Computed values

| Formula | System | Theory | Calculated Eg (direct) [eV] |
|---|---|---|---|
| hexagonal HgO | [1-100] axis strained uniaxially by +1.5% | GW (G₀W₀@PBE) | 2.323 |